Ta on CdSe(10-10)
functional: r2SCAN
specific interfacial energy: 0.294 J/m²

tetragonal MgF2(100)/tetragonal LaOF(001) heterojunction
functional: r2SCAN+rVV10 with HSE06 band edges
valence band discontinuity ΔEv (positive if higher in MgF2): -2.96 eV
conduction band discontinuity ΔEc (positive if higher in MgF2): 0.280 eV

GaN/Ga0.8125Al0.1875N heterojunction, (10−10) orientation, at the in-plane lattice constant of GaN
functional: HSE06 with spin–orbit coupling
conduction band discontinuity ΔEc (positive if higher in Ga0.8125Al0.1875N): 0.183 eV
calculated Eg(GaN): 3.22 eV
calculated Eg(Al0.1875Ga0.8125N): 3.50 eV

tetragonal ZrO2(001)/cubic Sc2O3(100) interface
functional: r2SCAN+rVV10
ideal work of separation: 1.89 J/m²
shortest interatomic distance across the interface: 2.12 Å
interfacial dipole shift: 0.487 eV

monolayer CaFI stacked on monolayer WTeSe
functional: HSE06 with r2SCAN's spin-orbit shift
calculated Eg(WTeSe): 1.49 eV
calculated Eg(CaFI): 5.25 eV

orthorhombic NiB(010)/rhombohedral B6P(10-11) interface
functional: r2SCAN+rVV10
remark: this method failed a lab check: work of separation
ideal work of separation: 2.41 J/m²

P-4m2 InGaP2(001) [zincblende (100)] on Fm-3m MgS(100)
functional: r2SCAN+rVV10 with HSE06 band edges
valence band discontinuity ΔEv (positive if higher in InGaP2): 1.73 eV
conduction band discontinuity ΔEc (positive if higher in InGaP2): -0.319 eV

I4/mmm In(101) on P6/mmm YB2(10-10), fit 4
functional: r2SCAN+rVV10
ideal work of separation: 2.28 J/m²
shortest interatomic distance across the interface: 2.34 Å
contact potential difference: -0.971 eV